Crystal, Symmetry, System, Method, Remark, Result
hexagonal Mg2CoAl3, "P63/mmc, #194", "neutral Mg vacancy, 36-atom cell", LDA, -, mean density of states in a window of roughly ±0.4 eV centred on EF 0.532 states/eV per atom
tetragonal Zr2AgIn, "I4/mmm, #139", "neutral Zr antisite on the In site, 32-atom cell", r²SCAN, -, mean density of states in a window of roughly ±0.4 eV centred on EF 0.973 states/eV per atom
tetragonal ZrTaIr2, "P4/mmm, #123", "neutral Zr antisite on the Ta site, 32-atom cell", HSE12s, -, mean density of states in a window of roughly ±0.4 eV centred on EF 0.560 states/eV per atom
Rh3InGaS2, R-3m, -, r²SCAN, -, mean density of states in a window of roughly ±0.4 eV centred on EF 0.382 states/eV per atom; Voigt–Reuss–Hill shear modulus 54.19 GPa; VRH-averaged elastic modulus E 141.5 GPa; elastic stiffness c11 217.5 GPa; elastic stiffness c12 80.23 GPa; elastic stiffness c13 73.38 GPa
ScCuAgAl3, P63/mmc, -, PBEsol, -, mean density of states in a window of roughly ±0.4 eV centred on EF 0.316 states/eV per atom
TiCr2, Fd-3m, "Ag substituting for Ti, 1 in 8", r²SCAN, -, mean density of states in a window of roughly ±0.4 eV centred on EF 0.823 states/eV per atom
V2Al3, C2/m, -, LDA, -, mean density of states in a window of roughly ±0.4 eV centred on EF 0.513 states/eV per atom
Zr2AlC, Cmcm, -, r²SCAN, -, mean density of states in a window of roughly ±0.4 eV centred on EF 0.351 states/eV per atom
rhombohedral Ti2CuAl3, "R-3m, #166", "neutral Cu vacancy, 48-atom cell", HISS, -, mean density of states in a window of roughly ±0.4 eV centred on EF 0.579 states/eV per atom
rhombohedral MgScS2, "R-3m, #166", -, GAM, -, mean density of states in a window of roughly ±0.4 eV centred on EF 0.472 states/eV per atom
rhombohedral Li8NbO6, "R-3, #148", -, LDA, -, mean density of states in a window of roughly ±0.4 eV centred on EF 0.418 states/eV per atom
orthorhombic TiIrGe, "Pnma, #62", "neutral interstitial H atom, 24-atom cell", BEEF-vdW, -, mean density of states in a window of roughly ±0.4 eV centred on EF 0.658 states/eV per atom
cubic UTl3, "Pm-3m, #221", "Hf at the U position, 1 in 8", LDA, -, mean density of states in a window of roughly ±0.4 eV centred on EF 1.625 states/eV per atom; near-EF spin polarization 8.11 %; total magnetic moment per cell 3.494 Bohr magnetons; maximum local spin moment 2.479 Bohr magnetons
cubic Sr3MgN, "Pm-3m, #221", -, r²SCAN, -, mean density of states in a window of roughly ±0.4 eV centred on EF 0.753 states/eV per atom
orthorhombic NpIr2Si2, "Cmme, #67", -, LDA, not the ground state, mean density of states in a window of roughly ±0.4 eV centred on EF 1.724 states/eV per atom; near-EF spin polarization 69.46 %; maximum local spin moment 3.292 Bohr magnetons
monoclinic Ca3Pt6PdB2, "C2/m, #12", "Cu at the Pt position, 1 in 18", HSE06, -, mean density of states in a window of roughly ±0.4 eV centred on EF 0.185 states/eV per atom
trigonal NiAgAl3, "P3m1, #156", "neutral Ag vacancy, 45-atom cell", r²SCAN, -, mean density of states in a window of roughly ±0.4 eV centred on EF 0.210 states/eV per atom
Ti4As3, I-43d, "neutral Ti interstitial, 28-atom cell", HISS, -, mean density of states in a window of roughly ±0.4 eV centred on EF 0.446 states/eV per atom
C1b MnRhSb, -, -, BEEF-vdW, -, "mean density of states in a window of roughly ±0.4 eV centred on EF 0.669 states/eV per atom; near-EF spin polarization 5.53 %; maximum local spin moment 3.706 Bohr magnetons; magnetocrystalline anisotropy energy (MAE, easy axis positive) 0.000 meV atom⁻¹; K_MCA (> 0 for an easy axis) 0.000 MJ/m³; μ_orb of the most magnetic element 0.028 Bohr magnetons"
Fe5Sn, P2/m, -, v2-sregTM, -, mean density of states in a window of roughly ±0.4 eV centred on EF 0.788 states/eV per atom; near-EF spin polarization -27.86 %; maximum local spin moment 2.509 Bohr magnetons
Cu3SbS4, Pmn21, "I substituting for S (site 3 of 3), 1 in 16", r²SCAN, -, mean density of states in a window of roughly ±0.4 eV centred on EF 0.321 states/eV per atom
tetragonal MgRuCo2C, "P4/mmm, #123", "neutral Mg vacancy, 30-atom cell", HSE06, -, mean density of states in a window of roughly ±0.4 eV centred on EF 0.195 states/eV per atom; near-EF spin polarization 27.68 %; total magnetic moment per cell 19.91 Bohr magnetons; maximum local spin moment 1.844 Bohr magnetons
Al6P5Sb, P3m1, "S substituting for P (site 5 of 5), 1 in 15", PBEsol, -, mean density of states in a window of roughly ±0.4 eV centred on EF 0.123 states/eV per atom
monoclinic Mg2Ir3Zn6, "C2/m, #12", -, HSE06, -, mean density of states in a window of roughly ±0.4 eV centred on EF 0.303 states/eV per atom
La4AsTe3, Cmmm, -, HSE12, -, mean density of states in a window of roughly ±0.4 eV centred on EF 0.391 states/eV per atom
Zr3TaSe8, -, 2D form, mBEEF, -, mean density of states in a window of roughly ±0.4 eV centred on EF 0.305 states/eV per atom
Ti2NbGe2, P4/mbm, "neutral Nb-on-Ti antisite, 40-atom cell", HSE06, -, mean density of states in a window of roughly ±0.4 eV centred on EF 0.368 states/eV per atom
Zr6ON, P312, -, WC, -, mean density of states in a window of roughly ±0.4 eV centred on EF 0.737 states/eV per atom
filled skutterudite NdRu4Sb12, -, -, HSE06, -, mean density of states in a window of roughly ±0.4 eV centred on EF 0.369 states/eV per atom; near-EF spin polarization 2.12 %; maximum local spin moment 3.152 Bohr magnetons
triclinic Ti3Se, "P1, #1", "Te at the Se position, 1 in 8", r2SCAN+D3(BJ)-ATM, -, mean density of states in a window of roughly ±0.4 eV centred on EF 0.771 states/eV per atom
WMo2Al, P42/mmc, -, optB88-vdW, -, mean density of states in a window of roughly ±0.4 eV centred on EF 0.434 states/eV per atom
tetragonal TiTaAl4, "I-4m2, #119", "Cd at the Al position (next to 8 Al and 4 Ti), 1 in 16", PBEsol, -, mean density of states in a window of roughly ±0.4 eV centred on EF 0.504 states/eV per atom